Simulation summary

amorphous In-Ga-Zn oxide (In:Ga:Zn = 4:1:1), O atom (bonded to 4 In at 2.11 to 2.54 Å), defect-free, quenched sample 5 / r2SCAN with semicore states (remark: such values missed their lab check; a learned potential made the glass) / ¹⁷O quadrupolar coupling constant C_Q 3.34 MHz
amorphous InGaO_x (In/Ga = 2/1), O atom (bonded to 2 In and 2 Ga; to 1 In and 2 Ga without the defect; 3.27 Å from the defect) at interstitial H (charge -1; as a hydroxyl; nearest metals Ga at 2.5 Å, In at 2.5 Å, In at 2.9 Å, In at 2.9 Å and Ga at 2.9 Å) / HSE06 on r2SCAN geometries (remark: such values missed their lab check; a learned potential made the glass; metals trap two of the electrons, and in HSE06 such forms are almost never as stable as charge +1; includes a lasting rearrangement of the glass) / ¹⁷O quadrupolar coupling constant C_Q -1.62 MHz
amorphous InZnO_x (In/Zn = 1/5), O atom (bonded to 1 In and 3 Zn at 1.88 to 2.22 Å), pristine, quenched model 6 / LAK on r2SCAN geometries (remark: such values missed their lab check; a learned potential made the glass; the sign means little, as η is near 1) / ¹⁷O quadrupolar coupling constant C_Q 1.21 MHz
amorphous Ga2O3, O atom (bonded to 3 Ga; 3.39 Å from the defect) at an O vacancy (charge +2; the missing O was bonded to 4 Ga; nearest metals Ga at 2.1 Å, Ga at 2.1 Å, Ga at 2.3 Å, Ga at 2.4 Å and Ga at 3.1 Å) / LAK on r2SCAN geometries (remark: such values missed their lab check; a learned potential made the glass) / ¹⁷O quadrupolar coupling constant C_Q 4.62 MHz
amorphous mixed oxide of indium, gallium and zinc in the atomic proportions 5:1:6, O atom (bonded to 2 In and 1 Ga; 3.17 Å from the defect) at interstitial H (charge -1; as H on metal; nearest metals Zn at 1.6 Å, Zn at 1.7 Å, In at 3.1 Å, In at 3.4 Å and Zn at 3.4 Å) / HSE06 on r2SCAN geometries (remark: such values missed their lab check; a learned potential made the glass; usually not the lowest form at this charge; includes a lasting rearrangement of the glass) / ¹⁷O quadrupolar coupling constant C_Q 5.81 MHz
amorphous GaZnO_x (Ga/Zn = 2/1), O atom (bonded to 2 Ga and 1 Zn; 2.54 Å from the defect) at interstitial H (charge -1; as a hydroxyl; nearest metals Zn at 2.4 Å, Ga at 2.4 Å, Ga at 2.4 Å, Zn at 2.5 Å and Ga at 2.6 Å) / r²SCAN (remark: such values missed their lab check; a learned potential made the glass; metals trap two of the electrons; includes a lasting rearrangement of the glass) / ¹⁷O quadrupolar coupling constant C_Q 3.99 MHz / quadrupolar asymmetry 0.76
amorphous In-Ga oxide (In:Ga = 1:2), O atom (bonded to 2 Ga; to 1 In and 2 Ga without the defect; 1.37 Å from the defect) at interstitial H (charge -1; as a hydroxyl; nearest metals Ga at 2.4 Å, Ga at 2.4 Å, Ga at 2.5 Å, Ga at 2.7 Å and In at 2.9 Å) / LAK on r2SCAN geometries (remark: such values missed their lab check; a learned potential made the glass; metals trap two of the electrons, and in HSE06 such forms are almost never as stable as charge +1; includes a lasting rearrangement of the glass) / ¹⁷O quadrupolar coupling constant C_Q -4.20 MHz
amorphous In-Ga oxide (In:Ga = 1:1), O atom (bonded to 2 In and 1 Ga; 2.68 Å from the defect) at an O vacancy holding one H (charge +1; as H on metal; the missing O was bonded to 3 In and 1 Ga; nearest metals Ga at 1.9 Å, In at 2.3 Å, In at 2.6 Å, In at 2.7 Å and Ga at 3.6 Å) / HSE06 on r2SCAN geometries (remark: such values missed their lab check; a learned potential made the glass) / ¹⁷O quadrupolar coupling constant C_Q 5.53 MHz
InGaZnO4 (amorphous, low density, 5.53 g/cm³), O atom (bonded to 2 In and 1 Ga; 2.88 Å from the defect) at an O vacancy with one H 2.2 Å away (charge -1; as H on metal; the missing O was bonded to 2 In and 1 Ga; the metals nearest to the vacant site are In at 1.4 Å, In at 1.9 Å, Ga at 2.9 Å, Zn at 3.0 Å and Ga at 3.1 Å) / HSE06 on r2SCAN geometries (remark: such values missed their lab check; a learned potential made the glass; it may ionize in a larger cell; metals trap two of the electrons, and in HSE06 such forms are almost never as stable as charge +1) / ¹⁷O quadrupolar coupling constant C_Q 4.14 MHz
amorphous GaZnO_x (Ga/Zn = 5/1), O atom (bonded to 2 Ga and 1 Zn at 1.81 to 2.00 Å) (the lower in coupling of 2 such), pristine, quenched model 8 / LAK on r2SCAN geometries (remark: such values missed their lab check; a learned potential made the glass) / ¹⁷O quadrupolar coupling constant C_Q -2.69 MHz
amorphous mixed oxide of indium, gallium and zinc in the atomic proportions 1:4:1, O atom (bonded to 1 In, 1 Ga and 1 Zn; 3.74 Å from the defect) at an O vacancy (charge 0; the missing O was bonded to 1 In and 2 Ga; nearest metals Ga at 1.3 Å, In at 1.9 Å, Ga at 2.0 Å, Zn at 3.3 Å and Ga at 3.4 Å) / r²SCAN (remark: such values missed their lab check; a learned potential made the glass) / ¹⁷O quadrupolar coupling constant C_Q 5.44 MHz / quadrupolar asymmetry 0.66
amorphous InGaO_x (In/Ga = 3/1), O atom (bonded to 2 In and 1 Ga; 2.82 Å from the defect) at an O vacancy holding one H (charge +1; as H on metal; the missing O was bonded to 4 In; nearest metals In at 2.0 Å, In at 2.2 Å, In at 2.4 Å, In at 2.6 Å and In at 3.3 Å) / r²SCAN (remark: such values missed their lab check; a learned potential made the glass) / ¹⁷O quadrupolar coupling constant C_Q 3.68 MHz / quadrupolar asymmetry 0.87
amorphous In-Ga-Zn oxide (In:Ga:Zn = 4:2:3), O atom (bonded to 2 In and 1 Zn; 2.65 Å from the defect) at an O vacancy with one H 2.2 Å away (charge -1; as H on metal; the missing O was bonded to 1 In, 1 Ga and 2 Zn; the metals nearest to the vacant site are Zn at 1.4 Å, Ga at 1.5 Å, Zn at 2.0 Å, In at 2.4 Å and Zn at 3.4 Å) / HSE06 on r2SCAN geometries (remark: such values missed their lab check; a learned potential made the glass; it may ionize in a larger cell; metals trap two of the electrons, and in HSE06 such forms are almost never as stable as charge +1) / ¹⁷O quadrupolar coupling constant C_Q 6.23 MHz
amorphous GaZnO_x (Ga/Zn = 1/1), O atom (bonded to 2 Ga and 2 Zn; 2.60 Å from the defect) at an O vacancy (charge +2; the missing O was bonded to 2 Ga and 2 Zn; nearest metals Ga at 2.2 Å, Zn at 2.4 Å, Zn at 2.5 Å, Ga at 2.6 Å and Ga at 3.2 Å) / r²SCAN (remark: such values missed their lab check; a learned potential made the glass) / ¹⁷O quadrupolar coupling constant C_Q 2.78 MHz / quadrupolar asymmetry 0.65
amorphous InZnO_x (In/Zn = 1/1), O atom (bonded to 2 In and 2 Zn; 3.45 Å from the defect) at an O vacancy (charge +2; the missing O was bonded to 4 In; nearest metals In at 2.3 Å, In at 2.5 Å, In at 2.7 Å, In at 2.8 Å and Zn at 3.1 Å) / HSE06 on r2SCAN geometries (remark: such values missed their lab check; a learned potential made the glass; includes a lasting rearrangement of the glass) / ¹⁷O quadrupolar coupling constant C_Q 2.17 MHz
amorphous GaZnO_x (Ga/Zn = 1/5), O atom (bonded to 1 Ga and 2 Zn; 1.73 Å from the defect) at interstitial H (charge -1; as a hydroxyl; nearest metals Zn at 2.3 Å, Zn at 2.3 Å, Ga at 2.4 Å, Zn at 2.4 Å and Zn at 2.6 Å) / r²SCAN (remark: such values missed their lab check; a learned potential made the glass; it may ionize in a larger cell; metals trap two of the electrons, and in HSE06 such forms are almost never as stable as charge +1) / ¹⁷O quadrupolar coupling constant C_Q 4.15 MHz / quadrupolar asymmetry 0.38
amorphous GaZnO_x (Ga/Zn = 1/2), O atom (bonded to 2 Ga and 1 Zn at 1.86 to 1.96 Å) (the lower in coupling of 2 such), pristine, quenched model 5 / LAK on r2SCAN geometries (remark: such values missed their lab check; a learned potential made the glass) / ¹⁷O quadrupolar coupling constant C_Q 4.49 MHz
amorphous mixed oxide of indium, gallium and zinc in the atomic proportions 10:1:1, O atom (bonded to 4 In; to 3 In without the defect; 3.32 Å from the defect) at an O vacancy holding one H (charge +1; as H on metal; the missing O was bonded to 2 In and 1 Ga; nearest metals Ga at 2.0 Å, In at 2.3 Å, In at 2.7 Å, Zn at 3.7 Å and Ga at 3.8 Å) / LAK on r2SCAN geometries (remark: such values missed their lab check; a learned potential made the glass) / ¹⁷O quadrupolar coupling constant C_Q 5.20 MHz
amorphous InGaO_x (In/Ga = 1/5), O atom (bonded to 2 In and 1 Ga; 3.04 Å from the defect) at an O vacancy (charge 0; the missing O was bonded to 3 Ga; nearest metals Ga at 1.4 Å, Ga at 1.8 Å, Ga at 2.2 Å, Ga at 3.4 Å and Ga at 3.4 Å) / HSE06 on r2SCAN geometries (remark: such values missed their lab check; a learned potential made the glass) / ¹⁷O quadrupolar coupling constant C_Q 4.61 MHz
amorphous InZnO_x (In/Zn = 1/2), O atom (bonded to 1 In and 3 Zn; 3.47 Å from the defect) (the higher in coupling of 2 such) at an O vacancy with one H 4.2 Å away (charge -1; as H on metal; the missing O was bonded to 2 In and 2 Zn; the metals nearest to the vacant site are In at 1.6 Å, Zn at 2.0 Å, Zn at 2.5 Å, In at 3.1 Å and Zn at 3.3 Å) / r²SCAN (remark: such values missed their lab check; a learned potential made the glass; it may ionize in a larger cell; metals trap two of the electrons, and in HSE06 such forms are almost never as stable as charge +1) / ¹⁷O quadrupolar coupling constant C_Q -1.75 MHz / quadrupolar asymmetry 0.88
amorphous mixed oxide of indium, gallium and zinc in the atomic proportions 1:3:2, O atom (bonded to 1 In and 2 Ga; 3.05 Å from the defect) at interstitial H (charge -1; as a hydroxyl; nearest metals Zn at 2.4 Å, Ga at 2.4 Å, In at 2.7 Å, Zn at 2.8 Å and Zn at 2.8 Å) / HSE06 on r2SCAN geometries (remark: such values missed their lab check; a learned potential made the glass; metals trap two of the electrons, and in HSE06 such forms are almost never as stable as charge +1) / ¹⁷O quadrupolar coupling constant C_Q 4.79 MHz
amorphous In-Zn oxide (In:Zn = 5:1), O atom (bonded to 4 In; 3.50 Å from the defect) at an O vacancy (charge 0; the missing O was bonded to 3 In; nearest metals In at 1.6 Å, In at 1.7 Å, In at 2.0 Å and In at 3.8 Å) / r²SCAN (remark: such values missed their lab check; a learned potential made the glass) / ¹⁷O quadrupolar coupling constant C_Q 1.83 MHz / quadrupolar asymmetry 0.87
amorphous In-Ga-Zn oxide (In:Ga:Zn = 1:3:6), O atom (of a hydroxyl; neighbours Zn at 2.05 Å (which has 4 O), Zn at 2.06 Å (4 O), Zn at 2.09 Å (4 O); H at 1.005 Å; 1.0 Å from the defect) at interstitial H (charge +1; as a hydroxyl; nearest metals Zn at 2.3 Å, Zn at 2.4 Å, Zn at 2.8 Å, Zn at 2.9 Å and In at 2.9 Å) / r²SCAN (remark: such values missed their lab check; a learned potential made the glass) / ¹⁷O quadrupolar coupling constant C_Q 4.79 MHz / quadrupolar asymmetry 0.75
amorphous In-Zn oxide (In:Zn = 2:1), O atom (neighbours In at 2.15 Å (which has 6 O), In at 2.17 Å (5 O), In at 2.28 Å (6 O), In at 2.37 Å (5 O); 2.5 Å from the defect) at an O vacancy (charge +2; the missing O was bonded to 3 In; nearest metals In at 2.3 Å, In at 2.7 Å, In at 2.8 Å, Zn at 2.9 Å and Zn at 3.0 Å) / LAK on r2SCAN geometries (remark: such values missed their lab check; a learned potential made the glass; includes a lasting rearrangement of the glass) / ¹⁷O quadrupolar coupling constant C_Q 3.14 MHz / quadrupolar asymmetry 0.68
In2O3 in the amorphous state, O atom (bonded to 3 In; 2.80 Å from the defect) at interstitial H (charge -1; as a hydroxyl; nearest metals In at 2.6 Å, In at 2.7 Å, In at 2.9 Å, In at 3.2 Å and In at 3.2 Å) / LAK on r2SCAN geometries (remark: such values missed their lab check; a learned potential made the glass; metals trap two of the electrons, and in HSE06 such forms are almost never as stable as charge +1; includes a lasting rearrangement of the glass) / ¹⁷O quadrupolar coupling constant C_Q 5.43 MHz
amorphous mixed oxide of indium, gallium and zinc in the atomic proportions 2:1:1, O atom (bonded to 1 In, 1 Ga and 2 Zn; 3.67 Å from the defect) at an O vacancy with one H 3.1 Å away (charge -1; as H on metal; the missing O was bonded to 1 Ga and 2 Zn; the metals nearest to the vacant site are Zn at 1.6 Å, Ga at 1.6 Å, Zn at 2.2 Å, Zn at 2.6 Å and In at 3.3 Å) / LAK on r2SCAN geometries (remark: such values missed their lab check; a learned potential made the glass; the structure isn't a minimum in HSE06; it may ionize in a larger cell; metals trap two of the electrons, and in HSE06 such forms are almost never as stable as charge +1) / ¹⁷O quadrupolar coupling constant C_Q -3.40 MHz
amorphous mixed oxide of indium, gallium and zinc in the atomic proportions 1:1:4, O atom (bonded to 2 In and 2 Zn at 1.97 to 2.48 Å), pristine, quenched model 6 / LAK on r2SCAN geometries (remark: such values missed their lab check; a learned potential made the glass) / ¹⁷O quadrupolar coupling constant C_Q 1.66 MHz
amorphous In-Ga-Zn oxide (In:Ga:Zn = 2:3:1), O atom (bonded to 1 In and 2 Ga; 3.80 Å from the defect) at interstitial H (charge -1; as H on metal; nearest metals In at 1.9 Å, In at 2.0 Å, Ga at 2.7 Å, In at 3.1 Å and Zn at 3.2 Å) / LAK on r2SCAN geometries (remark: such values missed their lab check; a learned potential made the glass; usually not the lowest form at this charge; includes a lasting rearrangement of the glass) / ¹⁷O quadrupolar coupling constant C_Q 4.72 MHz
amorphous mixed oxide of indium, gallium and zinc in the atomic proportions 2:1:3, O atom (bonded to 1 In and 3 Zn; to 1 In and 2 Zn without the defect; 2.96 Å from the defect) at interstitial H (charge -1; as a hydroxyl; nearest metals Zn at 2.3 Å, Zn at 2.3 Å, Zn at 2.5 Å, Zn at 2.6 Å and Zn at 2.8 Å) / r²SCAN (remark: such values missed their lab check; a learned potential made the glass; metals trap two of the electrons, and in HSE06 such forms are almost never as stable as charge +1; includes a lasting rearrangement of the glass) / ¹⁷O quadrupolar coupling constant C_Q 2.41 MHz / quadrupolar asymmetry 0.83